Calculated properties

According to r2SCAN molecular dynamics, the recoil ejection of Zn from the surface of rearranged amorphous InGaZnO4 with OH, then modified by adding 3.4 HF per nm² (kick along the outward normal to the Zn atom, which has 3 Zn-O and 1 Zn-F bonds to the surface and lies 1.29 Å below the highest atom, 1.16 nm² cell at 0 K, one trajectory after a recoil of 10.38 eV, the departing fragment being the kicked atoms with any ligands that hung on them, less any that have broken away) (remark: may be off, as the trajectory didn't conserve energy well; a learned potential made the glass) has a peak binding force on the escaping fragment of 5.66 eV/Å and a fragment rise at F_max of 2.49 Å. According to r2SCAN molecular dynamics, the recoil ejection of Cl from the surface of H/Si(110) (initially one H atop each surface Si) with 3.2 × 10¹⁴ cm⁻² of added HCl (kick along the outward normal to the Cl atom, which has 1 Cl-Si bond to the surface and is outermost, 1.25 nm² cell at 0 K, one trajectory after a recoil of 5.304 eV, the departing fragment being the kicked atoms with any ligands that hung on them, less any that have broken away) has a peak binding force on the escaping fragment of 2.82 eV/Å and a fragment rise at F_max of 3.07 Å. According to r2SCAN molecular dynamics, the recoil ejection of AlF from the surface of pristine Al(111) after an uptake of 10.9 F atoms nm⁻² (8.323 eV recoil of AlF as a whole along the outward surface normal, 4 Al-F bonds to the surface, Al 1.55 Å below the highest atom, 0.83 nm² cell, 0 K, single trajectory, departing fragment = kicked atoms plus any ligands still attached, minus any atoms that broke away) has a peak binding force on the escaping fragment of 6.35 eV/Å and a fragment rise at F_max of 0.75 Å. At the r2SCAN molecular dynamics level, the recoil ejection of HfF from the surface of amorphous HfO2 with 6.7 OH per nm², then with OH replaced by F at 0.8 per nm² (15.4 eV recoil of HfF as a whole along the outward surface normal, 6 Hf-O bonds to the surface, Hf 1.67 Å below the highest atom, 1.19 nm² cell, 0 K, single trajectory, departing fragment = kicked atoms plus any ligands still attached, minus any atoms that broke away) (remark: may be off, as the trajectory didn't conserve energy well; a learned potential made the glass) shows a peak binding force on the escaping fragment of 6.94 eV/Å and a fragment rise at F_max of 2.64 Å. At the r2SCAN molecular dynamics level, the recoil ejection of SO2 from the surface of monolayer of MoS2, then modified (S replaced by 2 O: 5.7 per nm²) (kick along the outward normal to the group SO2 as a whole, which has 2 S-O bonds to the surface and whose S lies 0.71 Å below the highest atom, 1.40 nm² cell at 0 K, one trajectory after a recoil of 1.678 eV, the departing fragment being the kicked atoms with any ligands that hung on them, less any that have broken away) (remark: may be off, as the trajectory didn't conserve energy well) shows a peak binding force on the escaping fragment of 4.37 eV/Å and a fragment rise at F_max of 0.28 Å. According to r2SCAN molecular dynamics, the recoil ejection of ZrF from the surface of fluorinated (-111) surface of monoclinic ZrO2 with 18.0 fluorine atoms per square nanometer (Zr at z_top − 2.30 Å (z_top = highest atom), ZrF kicked as one unit along the outward normal with its shared ligands, bonded to the surface via 3 Zr-O, 3 Zr-F and 1 F-Zr, A = 1.33 nm², T = 0 K, 17.5 eV recoil, single trajectory, fragment = kicked atoms + ligands that went with them − any that came off) (remark: may be off, as the trajectory didn't conserve energy well) has a peak binding force on the escaping fragment of 5.32 eV/Å and a fragment rise at F_max of 0.61 Å. According to r2SCAN molecular dynamics, the recoil ejection of MoH from the surface of pristine Mo(110) after an uptake of 3.6 H atoms nm⁻² (single trajectory, E_recoil = 8.011 eV, whole-group kick of MoH (shared ligands counted) outward along the normal, 10 Mo-Mo + 2 H-Mo anchoring bonds, Mo depth 1.07 Å below the highest atom, 0.84 nm² cell at 0 K, departing fragment = kicked atoms + attached ligands − anything broken off) has a peak binding force on the escaping fragment of 2.93 eV/Å and a fragment rise at F_max of 0.54 Å. At the r2SCAN molecular dynamics level, the recoil ejection of SiF(NH2) from the surface of β-Si3N4(0001) (NH2 6.0 nm⁻², NH 6.0 nm⁻²) with an added HF loading of 0.7 nm⁻² (13.35 eV recoil of SiF(NH2) as a whole along the outward surface normal, 2 Si-N bonds to the surface, Si 1.57 Å below the highest atom, 1.50 nm² cell, 0 K, single trajectory, departing fragment = kicked atoms plus any ligands still attached, minus any atoms that broke away) (remark: may be off, as the trajectory didn't conserve energy well) shows a peak binding force on the escaping fragment of 7.47 eV/Å and a fragment rise at F_max of 0.96 Å.